formula	symmetry	case	functional	remark	result
α-quartz silicon dioxide	P3221, trigonal	gold replacing silicon (Au_Si), in its lowest form at each charge	r²SCAN	not checked against measurements	ΔV_rel (q = +1, E_F = E_V) 20.3 Å^3; defect relaxation volume in charge state +1 at E_F = E_CBM 35.2 Å^3
monoclinic ZrO2	P21/c	C on O's site next to Ge on Zr's site, charge +1, spin 1/2, on the O site with 4 Zr at a mean 2.21 Å, about C1 symmetry	r2SCAN on HSE06 geometries	this charge is never the stable one	total spin population on the C atoms 0.72 electrons; total spin population on the Ge atoms 0.01 electrons; total spin population on the O atoms 0.22 electrons; total spin population on the Zr atoms 0.05 electrons
tetragonal dititanium nitride (Ti2N)	P42/mnm, tetragonal	V_N–Cl complex, Cl next to 6 Ti	r²SCAN	-	nearest Cl–Ti separation 2.22 Å; Cl offset from the closest perfect-lattice N position (a vacancy) 0.00 Å
an extra Mn atom in porous organosilicate glass (SiCOH) with two methyl groups to three Si	-	charge +1, mean over cells	r²SCAN	the glass is a bond-switching model	QTAIM charge of Mn at the start of migration 0.89 e; total magnetic moment in the initial state of migration 6 μ_B; NN distance of Mn (initial state, IS, of the migration path) 2.26 Å; strain energy of the glass in the initial state of migration 0.71 eV